Calculated properties

We ran DFT-PBE on TiO2(B) (C2/m) (uniaxially strained by +3.6% along [010], zero transverse strain) and found that its directionally averaged hole effective mass (harmonic mean) is 3.405 m₀, its energy difference ΔE with respect to the unstrained lattice is 13.35 meV atom⁻¹ and its uniaxial tensile stress (negative in compression) is 9.678 GPa. As measured, unstrained TiO2 (anatase, I41/amd) has a hole mass of 0.8 m_e. We ran CHGNet 0.3.0 (machine-learned potential) on orthorhombic perovskite NaZnF3 (biaxial ε∥ = +3%, (001) plane) and found that its energy difference ΔE with respect to the unstrained lattice is 7.260 meV atom⁻¹ and its average in-plane stress (tensile positive) is 2.982 GPa. We ran PET-OMat-S (machine-learned potential) on Co3NiGeSi3 (Pm) and found that its VRH shear modulus G is 83.02 GPa and its E_VRH is 214.6 GPa. When Pb2HfZrO6 (P4/mmm) is calculated with MACE-MPA-0 (machine-learned potential), the K0 is 166 GPa. We ran SCAN on CuAu-ordered Ga2SbAs (P-4m2) (+1.6% biaxial strain in the (110) plane, other dimensions held) and found that its energy difference ΔE with respect to the unstrained lattice is 6.791 meV atom⁻¹ and its average in-plane stress (tensile positive) is 2.074 GPa. We ran DFT-r2SCAN on Na4Li2NiO4 (P21/m) and found that its magnetic moment is 0.18 μ_B/atom. When Pt2Cu3 (P-3m1) (on the lattice of Pt2Al3) is calculated with WC (remark: doubtful), the density of states within about 0.2 eV of the Fermi energy is 0.785 states/eV per atom. We ran GW (G₀W₀@PBE) on CaMgTe2 (P3m1) and found that its calculated energy band gap is 3.59 eV.